Simulation summary

Compound  Space group  Method  Magnetic moment per atom [μB/atom]
Cs2AgPuI6  C2/m  r2SCAN+rVV10  0.50
orthorhombic TcOCl$_2$  Immm  r2SCAN+rVV10  0.00